WSe2, W PKA, 2H polytype, bonded to 6 Se, 150-atom cell at 0 K, at r2SCAN+rVV10's lattice, kicked about 3° off [-1010], 38° from pointing at a bonded neighbour, on a line that passes 1.6 Å from the W atom 2.9 Å ahead
functional: r2SCAN molecular dynamics
remark: not checked against measurements
E_stored (relaxed defects, E_PKA = 42.8 eV): 9.27 eV

interstitial hydrogen in amorphous indium niobium oxide (In:Nb = 5:1)
functional: HISS
remark: a learned potential made the glass; not checked against measurements; only 4 of 12 sites gave a value; in r2SCAN it would probably ionise first at some sites
σ_sites of the minimum single-hop barrier for H moving from a metal to a hydroxyl, q = -1: 0.27 eV

free-standing (001) slab of polar orthorhombic (Pca21) ZrO2 with 6 cation layers, polar axis c, 1×2 cell, with 2 × (OH⁻ added on the positive face and H⁺ added on the negative face), doped with 1 Be for Zr and 1 O vacancy per 53 Å² cell, dopants in the outermost cation layer at the polarization's positive face
functional: r2SCAN+rVV10
remark: not checked against measurements; includes a lasting rearrangement of the host
Be incorporation energy per Be (wurtzite BeO in, monoclinic ZrO2 out): 0.885 eV per Be

SnS-type monolayer of SnGeS2 (Ge and S above, Sn and S below), relaxed from a polar start
functional: PBEsol with spin-orbit coupling
remark: not checked against measurements
valence band top relative to E_vac above the layer, at k = 0.79 k_X on Γ–X: -4.890 eV
conduction band minimum at 0.86 of the way along Γ–Y relative to the top vacuum level: -3.679 eV

antipolar orthorhombic (Pbca) ZrO2 with Ti on 12.5% of the cation sites, clamped to the polar phase's (001) plane at 0% biaxial strain, in its own lowest orientation, one quasi-random Zr28Ti4O64 cell
functional: r2SCAN+rVV10
CN_eff(Ti): 6.5
average first-shell bond length of Ti: 2.044 angstrom
CN_eff(Zr): 6.8
average first-shell bond length of Zr: 2.145 angstrom
CN_eff(O): 3.4
average first-shell bond length of O: 2.126 angstrom

Zn-Hf co-doped wurtzite AlN with 16.7% Zn and 16.7% Hf on the cation sites, (0001) film at -1% biaxial strain, one quasi-random Al32Zn8Hf8N48 cell, lowest unconstrained path found for polarization reversal in 48 formula units
functional: r2SCAN+rVV10
saddle-point volume per cation site: 22.61 Å^3
transition-state c/a ratio: 1.621
theoretical VBM–CBM gap (at the transition state): 2.29 eV

the reaction SiH3N(CH3)2* → SiH2N(CH3)2* + H* on Ni/Si-terminated NiSi(111) precovered with 1.9 dmap per nm², 1.54 nm² cell, dmap: 1-dimethylamino-2-propoxide
functional: harmonic transition-state theory on RPBE//rev-vdW-DF2
remark: the layer has a lower arrangement that the search missed; any barrier to entering the layer is left out; may be too fast, as any rise to the separated fragments isn't counted
base-10 logarithm of the reaction probability per incident gas molecule at 300 °C, if not blocked by the layer: -8.0

NbSi2 (No. 180), Ta dissolved, rich limits set by the pure elements or spontaneous vacancies, ignoring other compounds
functional: PBEsol on r2SCAN geometries
remark: not checked against measurements
Nb-rich equilibrium activation enthalpy of interstitial diffusion, with its most stable site as the zero of energy: 5.46 eV
Si-rich equilibrium activation enthalpy of interstitial diffusion, with its most stable site as the zero of energy: 7.43 eV

monoclinic ZrO2 (No. 14), magnesium-scandium pair (MgZr–ScZr), in its lowest form at each charge
functional: DD-r2SCAN
remark: the pair may not be bound; its two charges lie on unlike sites or axes; not checked against measurements
E(-1/-3) - E_VBM: 1.96 eV
pressure coefficient of ε(-1/-3) − E_V: 11 meV/GPa
d[E_C − ε(-1/-3)]/dP: -9 meV/GPa

pristine Rh(111), Cl atom (bonded to Si, and to Rh of the surface; one of 2 alike) of intact adsorbed SiMeCl3, coverage 1.01 per nm²
functional: RPBE ΔSCF on r2SCAN+rVV10 geometries
remark: not checked against measurements; at best metastable, as a reacted form is lower
core-level Cl 2p3/2 binding-energy shift (relative to Cl bonded to Si in gaseous SiMeCl3, after adding the adsorbate-free surface's work function): -1.06 eV

gallium zinc oxide (amorphous, 5 Ga per 1 Zn), Ga atom (bonded to 5 O; to 4 O without the defect; 3.45 Å from the defect) at interstitial H (charge -1; as H on metal; nearest metals Zn at 1.6 Å, Ga at 1.8 Å, Ga at 2.7 Å, Ga at 2.8 Å and Ga at 2.8 Å)
functional: HSE06 on r2SCAN geometries
remark: such values missed their lab check; a learned potential made the glass; usually not the lowest form at this charge
⁷¹Ga quadrupole coupling C_Q (eQV_zz/h): -8.0 MHz

monoclinic HfO2, tungsten-vacancy pair (WHf–VO), charge -1, spin 3/2, on the O site with 3 Hf at a mean 2.08 Å, about C1 symmetry, nucleus: O with 1 W at 2.02 Å and 2 Hf at 2.02 to 2.09 Å, 2.02 Å from the atom with the most spin
functional: PBEsol on HSE06 geometries
¹⁷O A_iso: 1.84 MHz
electron–nuclear dipolar coupling constant T for ¹⁷O (A∥ = A_iso + 2T): 1.88 MHz
¹⁷O quadrupolar coupling constant C_Q: -1.67 MHz
net unpaired spin inside the atomic Voronoi polyhedron: 0.128 electrons

wurtzite AlN with Fe on 25% of the cation sites, stress-free, one quasi-random Al36Fe12N48 cell
functional: HSE
remark: not checked against measurements; an electronic state is unsure
unit-cell dimension a: 3.143 angstrom
unit-cell parameter c: 5.018 angstrom

a-Si3N4 surface at coverages of 4.3 nm⁻² for NH2 and 4.3 nm⁻² for NH, etch step (*N)2(*NH)SiF + HCl(g) → (*N)(*NH)SiClF + *NH (HCl breaking the Si-N back bond (to *N)), at the Si that starts bonded to F at 1.61, N at 1.70, N at 1.78 and N at 1.82 Å, whose 1.78 Å bond breaks, 1.16 nm² cell
functional: rev-vdW-DF2//r2SCAN+rVV10
remark: not checked against measurements; one patch of a glass that a learned potential made; one site of one small amorphous model; the surface is metastable, as it has a lower form
reaction energy from separated reactants to product at the most favorable site found: -1.30 eV

bare Ru(0001) surface, band of the antisymmetric deformation of CH3 bonded to N (the higher in wavenumber of 2 such; one mode per cell) at the reacting site after the step NMe2* → MeN=CH2* + H* (earlier: NMe2 is adsorbed alone), 1.0 nm² cell
functional: rev-vdW-DF2
remark: not checked against measurements; the product may have lower forms
infrared intensity I_⊥ (per cell, field perpendicular to the surface plane): 3.1 km/mol

first intermediate in the aqueous cleavage of the Si-C bond of SiF3-CF3 (a cluster model of a low-k film, as made or after a plasma) by F⁻, 3 further explicit waters, etchant at 1 mol/L, associative path; at this point: adduct
functional: ωB97M-V/SMD//B3LYP-D4
Si(central)–C(leaving) Wiberg index: 0.63
partial charge on the central Si from IAO population analysis: 1.94 e
intrinsic atomic orbital (IAO) charge of the departing carbon: 0.54 e